DFT results

aluminum boride Al7B18 (space group P6/mmm) by r²SCAN → cell volume per atom 8.9 A^3/atom
lanthanum magnesium phosphide LaMgP2 (space group P2_1/c) by r²SCAN → computed band gap E_g 0.20 eV
AlTe (space group P63/mmc), temperature: 600, bands: hse06, carriers: holes, doping: 19 by strained cells' levels (r2SCAN, without spin-orbit coupling) → deformation potential E_def of the valence band 3.9 eV
FeCoSi2 (space group P21), (20-1) surface by r²SCAN → surface energy γ 2.37 J m-2
Al4GeAs2Se (space group I-4), (1 0 2) face by r²SCAN → surface energy γ 0.80 J m-2
LuSc3Se4 (space group Pm-3m) by r²SCAN → compression modulus 89 GPa
lead ruthenium oxide PbRu2O6 (space group P-31m), double counting: following, bands: r2scan, kelvin: 600, wavelength: 633 by r2SCAN+DMFT at 600 K with no U on the anions (remark: as a metal, which may be false) → paramagnetic band gap in the DMFT optical calculation 0.0 eV, R(633 nm) from DMFT 28 %, optical absorption coefficient α at λ = 633 nm (DMFT) 28.3 per μm, DMFT optical spectral weight below 0.5 eV relative to band theory 105 %, fraction of incident solar energy absorbed by the flat metal surface in DMFT 61 %, DMFT luminous transmittance of a 10 nm thick metallic film 59 %
LiBa2GaP2Se (space group I-4m2), (105) surface by r²SCAN (remark: may be polar) → surface energy γ 0.56 J m-2
lead cerium nitride PbCeN (space group P4/nmm) by r²SCAN → theoretical density 8.84 g/cm^3, energy above the lowest-energy combination of other phases -35 meV atom⁻¹, cohesive energy 5.03 eV per atom, electronic DOS g(E_F) 0.32 per eV per atom
GaGeSe (space group R-3m) by r2SCAN+D4 with independent particles and HSE06's gap → polarization-dependent absorption edge shift 0.95 eV, maximum theoretical power conversion efficiency (PCE) of a solar absorber layer 500 nm thick 25.7 %, ε_∞ (IPA) 9.14, optical absorption coefficient α at 589 nm 2.86 per μm
Hf3B2O (space group P3m1), (0001) surface by r²SCAN → surface energy γ 1.30 J m-2
strontium copper oxide SrCu10O6 (space group P2_1/c), temperature: 300 by Boltzmann equation in r2SCAN+U → Tr(κ_ph)/3 at 300 K from the phonon Boltzmann equation at the r2SCAN+U level 1.04 W/mK, lattice thermal conductivity along the least conductive direction at 300 K (BTE, r2SCAN+U) 0.91 W/mK, κ_lat anisotropy ratio (max/min) at 300 K from BTE calculations using r2SCAN with a Hubbard U correction 1.38, mean fractional phonon linewidth ⟨Γ/ω⟩ at T = 300 K from r²SCAN+U 3.4 %, off-diagonal share of the phonon thermal conductivity at 300 K (Hubbard-corrected r2SCAN) 42 %
Pb2UO2(PO4)2 (space group P-1) by r²SCAN → κ_lat along the a axis at 300 K from the phonon Boltzmann equation in r2SCAN 1.26 W/mK, BTE-calculated b-direction phonon thermal conductivity κ_ph at 300 K in r2SCAN 0.95 W/mK, c-axis phonon thermal conductivity κ_ph at T = 300 K (Boltzmann transport equation, r²SCAN meta-GGA) 0.96 W/mK, MFP below which phonons contribute 50% of κ_lat at 300 K (r²SCAN, BTE) 16.0 nm, κ_L (avg., isotopically pure, 300 K, r2SCAN-BTE) 1.05 W/mK, four-phonon scattering fraction for heat-carrying modes at 300 K from the Boltzmann transport equation with r2SCAN 16.9 %
CdZnGe2As4 (space group I-4) by AMSET without the carriers' screening of phonons (r2SCAN's bands fitted to HSE06's, with spin-orbit coupling) → μ_h (p = 10¹⁹ cm⁻³, 600 K, AMSET) 103 cm²/(V s)
cadmium iodide CdI (space group R-3m), (0001) face by r²SCAN → E_vac − E_VBM 5.99 eV
ruthenium titanium silicide Ru2TiSi (space group Fm-3m) by r²SCAN → theoretical density 8.72 g/cm^3, energy above the lowest-energy combination of other phases -141 meV atom⁻¹, cohesive energy 6.45 eV per atom
KTeOF3 (space group P2_1) by r²SCAN → computed band gap E_g 4.92 eV
CuAsTeSe (space group P21/c), temperature: 600, bands: hse06, carriers: holes, doping: 19 by strained cells' stresses (r2SCAN) → input longitudinal modulus for the AMSET calculation 39 GPa
scandium zirconium nitride Sc3ZrN4 (space group Cmmm) by G0W0@r2SCAN (remark: a lower bound) → G0W0 quasiparticle lifetime of holes 2 eV below the Fermi level 32.9 fs, inelastic mean free path (IMFP) of 2 eV holes from G₀W₀ 14.6 nm
barium tin sulfide BaSnS3 (space group Pnma), temperature: 900, bands: hse06, carriers: holes, doping: 19 by AMSET without the carriers' screening of phonons (r2SCAN's bands fitted to HSE06's, with spin-orbit coupling) → hole mobility at 900 K (AMSET) 2 cm²/(V s), second-best-axis μ_p at 900 K computed with AMSET 2 cm²/(V s), Fröhlich scattering fraction for holes in the impurity-free crystal at 900 K 97 %, Fröhlich scattering rate for holes in the pristine material at 900 K 769.7 per ps, μ_h (p = 10¹⁹ cm⁻³, 900 K, AMSET) 2 cm²/(V s), AMSET electrical conductivity at 900 K for a hole concentration of 10¹⁹ cm⁻³ 3 S/cm
thulium molybdenum oxide Tm2Mo2O7 (space group P1) by r2SCAN+U → elastic shear modulus 82 GPa, Young's modulus 210 GPa
Ta-Mo compound TaMo3 (space group Imma), (1 1 4) face by r²SCAN → surface energy γ 3.05 J m-2
Y9HgTaMo5O32 (space group P2) by r²SCAN → cell volume per atom 12.7 A^3/atom
beryllium orthovanadate (Be3V2O8) (space group R3) by r²SCAN → elastic shear modulus 52 GPa, Young's modulus 131 GPa
Mn2ZnAl6Sb6Te3 (space group R3) by r2SCANh → formation energy from the elements -0.41 eV per atom
GaAlTe2 (space group R3m) by HSE06+D3 → total magnetic moment per atom 0.00 μB per atom
GdZnPO (space group R-3m) by r²SCAN → largest local moment 6.72 μB
indium tin selenide In2SnSe3 (space group P-3m1) by r2SCAN+rVV10 → computed band gap E_g 0.00 eV
rubidium erbium magnesium chloride RbErMgCl6 (space group P312) by r2SCAN+rVV10 (remark: 4f moments left out) → total magnetic moment per atom 0.00 μB per atom
potassium silver sulfide KAgS (space group Cmcm) by r2SCANh → formation energy from the elements -0.82 eV per atom
gallium aluminum fluoride GaAl2F7 (space group Pmc2_1) by r²SCAN → cell volume per atom 12.2 A^3/atom
Be2PH (space group R-3m) by r2SCAN+rVV10 → compression modulus 83 GPa